Calculated properties

When Sr₂RuNbO₆ in I4₁22 is calculated with r2SCAN meta-GGA, the density is 6.12 g/cm³, the cohesive energy is 6.01 eV/atom and the states at Fermi level is 0.165 per eV per atom.